DFT results

Compound, Symmetry, Case, Method, Remark, Energy of substitution [eV]
rhombohedral AgAl₇, "R3̄m, no. 166", "indium substitutional on aluminum (InAl) (site 1 of 4), sublattice concentration 1/28", DFT (LDA), doubtful: it includes the strain energy of another functional's geometry, 0.71